Computed values

r2SCAN meta-GGA run on HfNbMo2 (Pm) finished: average of the 14 shortest interatomic distances from the Hf site = 3.026 Å